When cubic ScHfRhCo(110) (F-43m, No. 216) (film thickness 8.9 Å) is calculated with optB86b-vdW, the electron work function is 4.24 eV.